Calculated properties

[HSE06] monoclinic Ge₅S₆ (C2/m) (remark: doubtful: it includes the strain energy of another functional's geometry): formation energy from the elements = -0.10 eV per atom